Relaxed structures from a DFT study of Si on Ga's site at the Sb core of the 30° Shockley partial in GaSb (F-43m)

They can include metastable forms and reference structures, such as a clean host or a free molecule. Learned potentials proposed many of the starting structures, and made any amorphous part.

The defect in the dipole's cell (Ga287Sb288Si, net moment 0.8 μB), relaxed in r2SCAN:
576
Lattice="23.1983 -21.2788 1.0439 21.9976 21.2788 -0.9209 0 0 17.3492" pbc="T T T"
Sb 13.52 10.181 -0.391
Ga 31.079 11.069 -0.311
Sb 18.596 6.622 -0.191
Sb 26.133 6.625 -0.161
Ga 21.112 7.502 -0.157
Ga 28.628 7.506 -0.221
Sb 21.084 10.159 -0.173
Sb 28.596 10.158 -0.225
Ga 23.592 11.042 -0.167
Ga 16.044 11.056 -0.246
Sb 16.073 13.719 -0.219
Ga 26.094 14.586 -0.162
Sb 23.716 3.086 -0.072
Ga 18.699 3.965 -0.109
Ga 26.21 3.974 -0.103
Sb 23.594 13.7 -0.131
Ga 18.596 14.597 -0.143
Sb 26.122 17.242 -0.083
Sb 18.661 17.254 -0.054
Ga 21.183 18.154 -0.026
Sb 21.354 -0.457 0.079
Si 16.434 0.44 0.073
Ga 23.844 0.435 0.055
Sb 14.023 -0.472 0.156
Ga 14.058 -3.164 0.315
Ga 29.069 -3.096 0.261
Sb 34.23 -3.877 0.429
Ga 11.617 -6.823 0.505
Ga 34.212 -6.562 0.531
Sb 11.633 -4.204 0.512
Sb 9.084 -7.577 0.643
Ga 6.611 -3.133 0.774
Ga 36.775 -3.037 0.93
Sb 6.667 -0.456 0.929
Ga 4.225 0.48 1.041
Sb 44.598 -0.459 1.177
Ga 42.122 0.445 1.243
Sb 4.563 3.122 1.291
Sb 36.936 -0.391 1.405
Ga 7.115 3.99 1.359
Sb 7.177 6.651 1.468
Ga 37.316 4.054 1.62
Sb 37.354 6.692 1.657
Ga 9.713 7.505 1.685
Ga 12.257 11.098 1.75
Sb 12.353 3.052 1.832
Sb 34.831 3.219 1.824
Ga 32.362 7.562 1.798
Sb 32.341 10.201 1.828
Sb 14.82 6.621 1.854
Sb 29.888 6.634 1.937
Sb 17.314 10.175 1.935
Sb 10.383 -0.674 2.012
Ga 14.857 3.958 1.984
Ga 29.951 3.979 2.004
Sb 22.378 6.628 2.021
Ga 17.331 7.517 1.964
Ga 24.88 7.507 2.009
Sb 24.845 10.159 1.997
Ga 27.344 11.038 1.953
Ga 19.829 11.052 1.993
Sb 19.843 13.71 2.029
Sb 27.335 13.689 1.986
Ga 22.353 14.596 2.048
Sb 32.52 -0.437 2.127
Sb 19.957 3.102 2.089
Sb 27.467 3.088 2.068
Ga 22.462 3.978 2.087
Sb 22.404 17.253 2.135
Ga 24.91 18.152 2.113
Sb 25.134 -0.455 2.215
Ga 27.626 0.435 2.168
Ga 20.108 0.46 2.228
Ga 22.762 -17.266 2.34
Sb 17.597 -0.437 2.275
Ga 12.74 0.464 2.3
Sb 20.261 -18.168 2.377
Sb 22.831 -14.611 2.424
Ga 25.342 -13.726 2.433
Ga 22.834 -6.645 2.44
Sb 22.776 -3.99 2.375
Ga 17.746 -3.122 2.385
Ga 25.279 -3.107 2.375
Ga 17.848 -13.712 2.493
Sb 17.853 -11.062 2.522
Sb 25.368 -11.068 2.467
Ga 20.351 -10.181 2.473
Ga 27.884 -10.187 2.512
Sb 20.332 -7.526 2.461
Sb 27.878 -7.528 2.489
Ga 15.313 -6.676 2.544
Sb 15.27 -4.018 2.5
Sb 30.354 -3.978 2.473
Ga 32.864 -3.054 2.527
Ga 30.394 -6.638 2.57
Ga 10.341 -3.262 2.624
Sb 32.942 -11.095 2.676
Ga 12.849 -10.225 2.663
Sb 12.833 -7.582 2.699
Sb 35.48 -7.501 2.735
Ga 34.81 0.705 2.658
Ga 7.829 -6.713 2.829
Sb 7.846 -4.07 2.889
Ga 38.012 -6.653 2.982
Ga 8.113 0.459 2.994
Sb 38.068 -3.992 3.071
Ga 40.615 -3.127 3.168
Sb 3.055 -0.459 3.213
Ga 0.58 0.455 3.28
Sb 40.89 -0.472 3.397
Ga 38.423 0.393 3.501
Sb 8.425 3.074 3.514
Sb 38.537 3.084 3.731
Ga 36.111 7.557 3.846
Ga 10.986 3.89 3.931
Sb 10.992 6.578 3.885
Sb 13.521 10.173 3.943
Ga 33.627 4.17 3.984
Sb 33.59 6.777 3.98
Ga 13.516 7.491 4.001
Ga 31.094 11.052 4.023
Ga 28.637 7.517 4.112
Sb 28.599 10.167 4.111
Ga 16.04 11.061 4.092
Sb 16.062 13.727 4.122
Sb 16.158 3.104 4.188
Sb 31.21 3.091 4.156
Ga 18.674 3.984 4.237
Ga 26.21 3.971 4.233
Sb 18.602 6.636 4.15
Sb 26.143 6.625 4.173
Ga 21.115 7.513 4.183
Sb 21.09 10.168 4.164
Ga 23.597 11.051 4.17
Sb 23.607 13.708 4.203
Ga 18.586 14.597 4.201
Ga 26.11 14.595 4.173
Sb 26.159 17.254 4.249
Ga 31.277 0.409 4.307
Sb 23.719 3.088 4.266
Sb 18.641 17.255 4.297
Ga 21.16 18.152 4.318
Sb 21.379 -0.451 4.395
Sb 28.806 -0.455 4.391
Ga 23.872 0.437 4.37
Ga 16.269 0.467 4.444
Sb 23.994 -18.161 4.501
Ga 26.515 -17.262 4.513
Ga 21.512 -3.103 4.53
Ga 19.019 -17.273 4.565
Sb 19.082 -14.616 4.642
Sb 26.593 -14.605 4.605
Ga 21.581 -13.725 4.603
Sb 21.599 -11.068 4.638
Ga 24.105 -10.185 4.633
Sb 24.09 -7.529 4.618
Ga 26.6 -6.651 4.643
Ga 19.073 -6.64 4.625
Sb 19.018 -3.98 4.564
Sb 26.545 -3.996 4.567
Ga 29.052 -3.1 4.606
Sb 13.788 -0.483 4.565
Ga 29.117 -13.724 4.671
Sb 29.156 -11.06 4.694
Ga 16.605 -10.186 4.703
Sb 16.584 -7.536 4.698
Ga 14.007 -3.131 4.664
Sb 14.119 -11.088 4.797
Ga 31.682 -10.176 4.818
Sb 31.699 -7.499 4.763
Sb 34.248 -3.879 4.764
Ga 11.546 -6.656 4.855
Ga 34.221 -6.564 4.865
Sb 11.522 -3.986 4.87
Sb 9.072 -7.578 4.98
Ga 6.67 -3.142 5.104
Ga 36.817 -3.081 5.246
Sb 6.918 -0.477 5.208
Ga 34.899 0.699 5.171
Ga 4.416 0.453 5.332
Sb 44.512 -0.459 5.548
Ga 42.033 0.448 5.63
Sb 4.588 3.111 5.618
Sb 37.184 -0.462 5.688
Ga 7.128 3.982 5.681
Sb 7.189 6.646 5.793
Ga 37.344 4.059 5.916
Sb 37.363 6.696 5.991
Ga 9.721 7.504 6.016
Sb 34.874 3.198 6.073
Ga 12.257 11.097 6.084
Sb 12.318 3.029 6.189
Sb 14.799 6.624 6.209
Ga 32.354 7.573 6.183
Sb 32.339 10.209 6.188
Ga 14.836 3.961 6.317
Ga 29.94 3.984 6.303
Sb 29.881 6.638 6.276
Ga 17.32 7.512 6.302
Ga 24.882 7.504 6.341
Sb 17.311 10.172 6.271
Sb 24.843 10.157 6.333
Ga 19.828 11.049 6.33
Ga 27.341 11.032 6.292
Sb 27.327 13.682 6.33
Sb 32.745 -0.379 6.407
Sb 19.955 3.095 6.417
Sb 27.458 3.088 6.409
Ga 22.455 3.976 6.423
Sb 22.38 6.628 6.356
Sb 19.848 13.707 6.362
Ga 22.358 14.596 6.38
Ga 24.919 18.157 6.436
Ga 20.124 0.448 6.545
Ga 27.57 0.434 6.548
Sb 22.414 17.253 6.461
Sb 17.646 -0.454 6.558
Sb 25.089 -0.458 6.576
Sb 20.244 -18.166 6.72
Ga 22.75 -17.264 6.682
Sb 22.766 -3.988 6.715
Ga 17.753 -3.107 6.727
Ga 25.268 -3.108 6.714
Sb 22.825 -14.608 6.765
Ga 17.855 -13.707 6.825
Ga 25.335 -13.717 6.773
Sb 25.368 -11.059 6.804
Ga 20.35 -10.173 6.811
Sb 20.324 -7.517 6.8
Sb 27.887 -7.516 6.825
Ga 22.827 -6.643 6.78
Sb 15.277 -4.017 6.814
Sb 30.377 -3.956 6.804
Ga 32.892 -3.014 6.849
Ga 12.561 0.432 6.784
Sb 17.855 -11.058 6.862
Ga 27.886 -10.178 6.852
Ga 15.319 -6.67 6.869
Ga 30.407 -6.62 6.903
Sb 32.943 -11.096 7.012
Ga 12.849 -10.228 6.965
Sb 12.838 -7.587 6.964
Sb 35.475 -7.502 7.075
Ga 10.304 -3.258 7.147
Ga 7.819 -6.726 7.173
Ga 38.004 -6.649 7.333
Sb 7.816 -4.087 7.262
Sb 38.048 -3.986 7.439
Ga 40.59 -3.115 7.519
Sb 3.106 -0.452 7.475
Ga 7.931 0.482 7.498
Ga 0.63 0.456 7.558
Sb 10.284 -0.666 7.759
Sb 40.769 -0.452 7.793
Ga 38.282 0.483 7.94
Sb 8.384 3.092 7.87
Sb 38.51 3.141 8.083
Sb 10.981 6.585 8.228
Ga 36.109 7.562 8.181
Ga 10.964 3.9 8.275
Ga 33.642 4.006 8.295
Sb 33.625 6.663 8.304
Ga 13.503 7.509 8.345
Sb 13.518 10.185 8.284
Sb 28.593 10.154 8.45
Ga 16.044 11.057 8.428
Ga 31.075 11.064 8.364
Sb 16.172 3.091 8.509
Sb 31.176 3.12 8.482
Sb 18.608 6.641 8.483
Sb 26.131 6.624 8.514
Ga 21.118 7.516 8.517
Ga 28.626 7.503 8.454
Sb 21.089 10.169 8.502
Ga 23.595 11.048 8.507
Sb 16.073 13.72 8.455
Sb 23.595 13.704 8.543
Ga 18.596 14.598 8.532
Ga 26.094 14.588 8.512
Ga 31.402 0.477 8.551
Sb 23.712 3.085 8.604
Ga 18.673 3.99 8.561
Ga 26.205 3.972 8.572
Sb 26.12 17.243 8.591
Sb 18.661 17.255 8.62
Ga 21.183 18.154 8.648
Sb 28.906 -0.446 8.688
Ga 23.828 0.433 8.73
Ga 16.455 0.455 8.741
Sb 24.004 -18.161 8.828
Ga 26.523 -17.263 8.837
Sb 14.016 -0.485 8.835
Sb 21.338 -0.451 8.753
Ga 19.016 -17.269 8.911
Sb 26.598 -14.607 8.931
Ga 21.578 -13.72 8.943
Sb 19.003 -3.986 8.907
Sb 26.553 -3.985 8.9
Ga 21.497 -3.102 8.871
Ga 29.065 -3.095 8.936
Sb 19.078 -14.611 8.982
Ga 29.123 -13.733 9
Sb 21.6 -11.061 8.975
Sb 29.157 -11.067 9.028
Ga 16.593 -10.189 9.041
Ga 24.107 -10.18 8.972
Sb 16.567 -7.537 9.036
Sb 24.095 -7.523 8.954
Ga 19.06 -6.642 8.969
Ga 26.606 -6.642 8.978
Ga 14.033 -3.146 8.989
Sb 14.096 -11.068 9.134
Sb 31.693 -7.5 9.101
Sb 34.231 -3.878 9.103
Ga 31.68 -10.177 9.154
Ga 11.608 -6.829 9.18
Ga 34.213 -6.564 9.205
Sb 11.626 -4.216 9.188
Sb 9.078 -7.584 9.317
Ga 6.607 -3.131 9.448
Ga 36.776 -3.038 9.605
Sb 6.646 -0.455 9.607
Ga 4.21 0.48 9.717
Sb 44.599 -0.459 9.852
Ga 42.122 0.445 9.918
Sb 4.557 3.121 9.964
Ga 7.108 3.991 10.032
Sb 36.938 -0.391 10.079
Sb 7.176 6.651 10.142
Ga 37.317 4.054 10.294
Sb 37.354 6.693 10.332
Ga 9.711 7.507 10.358
Ga 12.256 11.099 10.427
Sb 12.356 3.048 10.505
Sb 34.832 3.219 10.498
Sb 14.811 6.641 10.538
Ga 32.361 7.562 10.473
Sb 32.341 10.2 10.502
Ga 14.856 3.984 10.628
Sb 29.887 6.634 10.612
Ga 17.328 7.522 10.635
Sb 17.314 10.18 10.611
Ga 27.342 11.037 10.627
Sb 10.362 -0.673 10.685
Sb 19.946 3.095 10.75
Sb 27.465 3.087 10.742
Ga 29.95 3.978 10.679
Sb 22.377 6.627 10.694
Ga 24.878 7.506 10.684
Sb 24.844 10.158 10.671
Ga 19.829 11.056 10.668
Sb 19.843 13.713 10.705
Sb 27.332 13.687 10.66
Ga 22.353 14.597 10.723
Sb 32.52 -0.437 10.8
Ga 27.617 0.434 10.844
Ga 22.448 3.975 10.759
Sb 22.404 17.254 10.811
Ga 24.91 18.152 10.788
Sb 25.122 -0.454 10.893
Ga 12.727 0.446 10.941
Ga 20.097 0.448 10.923
Ga 22.761 -17.266 11.014
Sb 22.769 -3.986 11.048
Ga 25.272 -3.105 11.05
Sb 17.612 -0.449 10.98
Sb 20.26 -18.168 11.051
Sb 22.831 -14.61 11.097
Ga 25.342 -13.725 11.107
Sb 25.368 -11.067 11.14
Ga 20.348 -10.172 11.149
Sb 20.325 -7.515 11.137
Ga 22.829 -6.64 11.115
Sb 30.353 -3.978 11.146
Ga 17.75 -3.103 11.076
Ga 17.848 -13.71 11.168
Sb 17.853 -11.06 11.196
Ga 27.883 -10.186 11.186
Sb 27.878 -7.527 11.162
Ga 15.312 -6.667 11.215
Ga 30.394 -6.637 11.244
Sb 15.273 -4.013 11.162
Ga 32.864 -3.054 11.2
Ga 12.849 -10.225 11.337
Ga 10.334 -3.262 11.293
Ga 34.81 0.705 11.331
Sb 32.941 -11.093 11.35
Sb 12.833 -7.583 11.371
Sb 35.481 -7.5 11.411
Ga 7.825 -6.715 11.503
Sb 7.841 -4.073 11.562
Ga 38.013 -6.653 11.657
Sb 38.069 -3.992 11.746
Ga 8.102 0.455 11.665
Ga 40.616 -3.126 11.843
Sb 3.052 -0.459 11.893
Ga 0.578 0.455 11.957
Sb 40.892 -0.472 12.072
Ga 38.424 0.393 12.176
Sb 8.416 3.071 12.184
Sb 38.538 3.084 12.405
Ga 36.112 7.557 12.521
Ga 10.976 3.894 12.587
Sb 10.99 6.581 12.559
Sb 13.521 10.178 12.624
Ga 33.627 4.17 12.659
Sb 33.59 6.777 12.654
Ga 13.511 7.497 12.683
Ga 31.094 11.052 12.697
Sb 16.154 3.1 12.839
Sb 31.21 3.09 12.83
Sb 18.601 6.635 12.821
Sb 26.142 6.624 12.848
Ga 28.636 7.516 12.787
Sb 21.089 10.168 12.838
Sb 28.598 10.167 12.785
Ga 16.041 11.062 12.768
Ga 23.597 11.051 12.844
Sb 16.063 13.728 12.798
Ga 26.11 14.595 12.848
Sb 23.716 3.087 12.935
Ga 18.669 3.981 12.896
Ga 26.209 3.97 12.907
Ga 21.113 7.512 12.854
Sb 23.606 13.708 12.879
Ga 18.587 14.598 12.877
Sb 26.16 17.254 12.925
Ga 31.278 0.409 12.979
Sb 18.642 17.256 12.973
Ga 21.161 18.152 12.994
Sb 21.375 -0.451 13.086
Sb 28.807 -0.456 13.064
Ga 23.869 0.438 13.059
Ga 16.267 0.463 13.105
Sb 23.993 -18.161 13.175
Ga 19.02 -17.274 13.24
Ga 26.513 -17.262 13.187
Sb 19.014 -3.976 13.249
Sb 26.545 -3.996 13.239
Ga 21.511 -3.103 13.21
Sb 13.788 -0.487 13.215
Sb 19.083 -14.616 13.316
Sb 26.592 -14.605 13.279
Ga 21.582 -13.725 13.276
Ga 29.115 -13.724 13.344
Sb 21.599 -11.067 13.31
Ga 24.105 -10.185 13.307
Sb 24.09 -7.529 13.29
Ga 26.601 -6.651 13.316
Ga 19.071 -6.637 13.312
Ga 14.005 -3.134 13.323
Ga 29.052 -3.101 13.279
Sb 29.156 -11.06 13.368
Ga 16.605 -10.186 13.377
Sb 16.583 -7.537 13.368
Sb 31.699 -7.499 13.437
Sb 34.249 -3.879 13.437
Sb 14.119 -11.088 13.471
Ga 31.681 -10.175 13.492
Ga 11.546 -6.657 13.524
Ga 34.221 -6.564 13.539
Sb 11.52 -3.987 13.537
Sb 9.072 -7.579 13.654
Ga 6.67 -3.143 13.779
Ga 34.899 0.699 13.844
Ga 36.818 -3.081 13.92
Sb 6.922 -0.478 13.885
Ga 4.42 0.453 14.01
Sb 44.513 -0.458 14.226
Ga 42.034 0.448 14.307
Sb 4.587 3.111 14.292
Sb 37.184 -0.462 14.362
Ga 7.125 3.983 14.351
Sb 7.187 6.646 14.467
Ga 37.344 4.058 14.59
Sb 34.875 3.197 14.747
Sb 37.364 6.696 14.666
Ga 9.718 7.505 14.689
Ga 12.256 11.1 14.762
Sb 12.307 3.036 14.851
Sb 14.805 6.613 14.89
Ga 32.354 7.573 14.858
Sb 17.311 10.169 14.946
Sb 32.339 10.209 14.862
Ga 14.825 3.941 14.961
Ga 29.941 3.984 14.977
Sb 22.379 6.627 15.028
Sb 29.881 6.638 14.95
Ga 17.321 7.508 14.973
Ga 24.882 7.505 15.016
Sb 24.843 10.157 15.008
Ga 19.828 11.047 15.005
Ga 27.342 11.033 14.967
Sb 19.848 13.705 15.037
Sb 27.328 13.683 15.005
Sb 32.746 -0.379 15.08
Sb 19.958 3.098 15.08
Sb 27.459 3.088 15.082
Ga 22.462 3.977 15.095
Ga 22.358 14.595 15.055
Sb 22.415 17.252 15.137
Ga 24.921 18.157 15.111
Ga 27.578 0.435 15.224
Ga 20.128 0.458 15.244
Sb 25.099 -0.459 15.253
Sb 17.62 -0.447 15.271
Sb 20.245 -18.166 15.395
Ga 22.752 -17.265 15.357
Sb 22.825 -14.609 15.438
Ga 25.336 -13.718 15.447
Sb 22.772 -3.993 15.388
Ga 17.746 -3.126 15.424
Ga 25.273 -3.11 15.39
Ga 12.57 0.443 15.417
Ga 17.855 -13.708 15.5
Sb 17.855 -11.059 15.536
Sb 25.369 -11.06 15.478
Ga 20.352 -10.179 15.486
Ga 27.887 -10.178 15.526
Sb 20.328 -7.525 15.475
Sb 27.889 -7.517 15.499
Ga 15.319 -6.681 15.542
Ga 22.83 -6.647 15.456
Sb 15.271 -4.026 15.477
Sb 30.378 -3.957 15.478
Ga 32.894 -3.015 15.523
Ga 12.849 -10.229 15.639
Sb 12.836 -7.588 15.636
Ga 30.408 -6.622 15.577
Sb 32.943 -11.095 15.687
Sb 35.475 -7.5 15.752
Ga 7.822 -6.725 15.847
Ga 10.309 -3.258 15.814
Sb 7.821 -4.086 15.936
Ga 38.004 -6.648 16.008
Sb 38.048 -3.985 16.114
Ga 40.59 -3.115 16.194
Sb 3.111 -0.452 16.152
Ga 0.634 0.456 16.235
Ga 7.952 0.483 16.168
Sb 10.314 -0.668 16.436
Sb 40.767 -0.452 16.468
Sb 8.385 3.095 16.54
Ga 38.28 0.483 16.615
Sb 38.509 3.141 16.757
Ga 10.962 3.903 16.945
Sb 10.982 6.587 16.901
Ga 36.109 7.562 16.855
Ga 33.642 4.006 16.97
Sb 33.626 6.663 16.979
Ga 13.505 7.504 17.019
Ga 31.407 0.477 17.225
Sb 16.179 3.051 17.19
Sb 31.176 3.12 17.156
Sb 28.913 -0.447 17.362
Sb 24.006 -18.161 17.504
Ga 26.526 -17.264 17.513
Ga 21.509 -3.11 17.547
Ga 19.016 -17.269 17.586
Sb 26.598 -14.607 17.607
Ga 21.579 -13.724 17.617
Sb 21.603 -11.066 17.649
Ga 24.109 -10.183 17.646
Sb 24.099 -7.526 17.628
Ga 19.063 -6.659 17.645
Sb 19.016 -4.001 17.583
Sb 26.558 -3.987 17.575
Sb 19.078 -14.612 17.657
Ga 29.124 -13.734 17.675
Sb 29.157 -11.067 17.704
Ga 16.593 -10.193 17.715
Sb 16.567 -7.54 17.712
Ga 26.61 -6.644 17.652
Sb 14.095 -11.068 17.809
Ga 31.68 -10.178 17.829
Sb 31.693 -7.5 17.776
